Within r2SCAN on HSE06 geometries, a zinc divacancy (V_{Zn}–V_{Zn}) in ZnGaInO4 in No. 10 (Ga and Zn ordered in rows, charge -1, spin 1/2, about C1 symmetry, nucleus: In with 5 O at 2.09 to 2.18 Å, 3.23 Å from the atom with the most spin) is found to have a quadrupolar coupling constant CQ of ¹¹⁵In of 259 MHz and a ∫(ρ↑ − ρ↓) dV over the atom's Voronoi cell of 0.002 electrons.
The reaction MoCl5 → MoCl4* + Cl* at a full inhibitor layer of pyrrole (bound by pyrrole → C4H4N* + ½ H2; 4.6 per nm²) on clean Mo(110) (1.54 nm² supercell) was studied in r2SCAN+rVV10 (remark: not checked against measurements; the inhibitors move aside, over an unknown barrier), where its ΔE_rxn (separated reactants → adsorbed products) equals -2.43 eV.
CH3C(O)2CHC(C)O_ads on ruthenium (10-11) was studied in rev-vdW-DF2, where its Bader charge on the adsorbate (net) equals -2.01 e, its ΔΦ_ads at an area of 0.93 nm² per adsorbate equals -0.48 eV and its upper end of the adsorbate's harmonic vibrational spectrum equals 3039 cm^-1.
A self-supporting film (orientation (0001), thickness 0.88 nm) of NbSi2 in No. 180 (4 atomic layers thick, [10-10] transport direction, T = 300 K) was studied in r2SCAN (remark: not checked against measurements), where its conductance per unit width in the ballistic limit (Fermi energy shifted by -0.2 eV) equals 5.81 G₀/nm, its conductance per unit width in the ballistic limit (Fermi energy shifted by -0.1 eV) equals 6.79 G₀/nm, its conductance per unit width in the ballistic limit (Fermi energy shifted by +0.1 eV) equals 6.75 G₀/nm and its conductance per unit width in the ballistic limit (Fermi energy shifted by +0.2 eV) equals 5.51 G₀/nm.
the gas-phase reaction MoO2Br2 + SiH(NH2)3 → MoH(O)(OSi(NH2)3)Br2 (second reactant: a molecular model of a hydride on nitride; surface modeled: silicon nitride) was studied in ωB97X-D3(BJ) (remark: the new group bends back onto the metal, which a surface may not allow), where its molar reaction entropy ΔrS at T = 298 K and p = 1 bar equals -186.2 J/(mol K) and its ΣZPE(products) − ΣZPE(reactants) equals 7.8 kJ/mol.
Within RPBE, the Zr adatom on Al-terminated P6/mmm Zr4Al3(0001) (ideal cut, lowest-energy termination) (remark: the same calculation in r2SCAN missed its lab check on pure metals' adatoms; may include the magnetism of the slab's underside; uses lower magnetic states in which it wasn't relaxed) is found to have a migration activation energy of 1.74 eV and an effective diffusion barrier, formation energy plus migration barrier, stoichiometric crystal at 300 °C of 2.37 eV.
Within r2SCAN-D4//ωB97X-D3(BJ), gaseous RuO3 (name: ruthenium trioxide) (remark: not checked against measurements) is found to have an electron affinity (vertical) of 2.53 eV and an electron affinity (adiabatic) of 3.00 eV.
Within transition-state theory on ωB97M-V//r2SCAN+rVV10, MoO2Cl2 adsorbed on a full inhibitor layer of (dimethylamino)trimethylsilane (bound by SiMe3(NMe2) + H* → SiC3H9* + C2H7N; 3.0 per nm²) on hydroxylated m-ZrO2(-111) surface (4.5 bridging OH/nm²) (supercell area 1.33 nm², p_gas = 10 Pa) (remark: not checked against measurements; with estimated vibrations) is found to have a common logarithm of the fraction of sites occupied by the intact molecule at equilibrium at 400 °C, disregarding reactions of -11.1.
Within r2SCAN, a Ga atom (neighbours O at 1.86, 1.86, 1.95 and 1.98 Å; nearest metal Ga at 2.81 Å; 1.9 Å from the defect) at an O vacancy (charge +1; the missing O was bonded to 3 Ga; nearest metals Ga at 1.8 Å, Ga at 1.9 Å, Ga at 2.7 Å, Ga at 3.4 Å and Zn at 3.4 Å) in amorphous Ga-Zn-O with Ga:Zn = 2:1 (remark: a learned potential made the glass; this form is never the stable one in HSE06) is found to have a site-projected s spin magnetisation (PAW sphere) of 0.057 electrons, a p-orbital spin population in the atom's PAW sphere of 0.049 electrons and a d-orbital spin population in the atom's PAW sphere of 0.011 electrons.
Within rev-vdW-DF2//r2SCAN+rVV10, the reaction MoF6 → MoF5* + F* on bare Pt(111) (1.07 nm² cell) (remark: r2SCAN+rVV10 missed its lab check on barriers; a higher saddle may lie on the way; a structure isn't fully relaxed; its electronic state is in doubt) is found to have an activation barrier relative to the adsorbed state of 1.06 eV.
Within HSE06-D3//r2SCAN+rVV10, AlMe3 adsorbed on amorphous SiO2 with 4.1 F per nm² (intact molecule, surface coverage 0.69 nm^-2) (remark: not checked against measurements; one small patch, and a learned potential made the glass; counts from the monomer, though the vapour can be largely dimers; the surface is metastable, as it has a lower form; at best metastable, as a reacted form is lower in r2SCAN+rVV10) is found to have a ΔE_ads (negative means binding) of -0.63 eV.
the gas-phase abstraction Ir(EtCp)(cod) + H → Ir(cyclo[C(CH2CH2)CHCHCHCH])(cod) + H2 (cod: 1,5-cyclooctadiene) was studied in transition-state theory with Eckart tunneling on PW6B95-D3(BJ)//ωB97X-D3(BJ) (remark: not checked against measurements), where its decadic logarithm of the reaction rate constant in cm³ per molecule per second at 100 °C in the high-pressure limit equals -15.0, its decadic logarithm of the reaction rate constant in cm³ per molecule per second at 200 °C in the high-pressure limit equals -14.2, its decadic logarithm of the reaction rate constant in cm³ per molecule per second at 300 °C in the high-pressure limit equals -13.6 and its decadic logarithm of the reaction rate constant in cm³ per molecule per second at 400 °C in the high-pressure limit equals -13.2.